- SnGaSr in P6_3/mmc, (10-12) face: r2SCAN vacuum work function 3.7 eV
- Ir3MoHf4 in I4/mmm, (104) face: r2SCAN vacuum work function 3.8 eV
- In2PdCa in Cmcm, (010) face: r2SCAN vacuum work function 3.0 eV
- Ag4Na3Sb4 in Immm, (100) face: r2SCAN+rVV10 vacuum work function 4.1 eV
- Zn8Mn in I4/mmm, (100) face: r2SCAN vacuum work function 4.3 eV
- Fe3Si in P4/mmm, (102) face: r2SCAN vacuum work function 4.7 eV
- Y3Te2 in Pnma, (013) surface: r2SCAN vacuum work function 3.0 eV
- Ni2SrSb2 in I4/mmm, (116) face, spin-unpolarized: r2SCAN vacuum work function 3.8 eV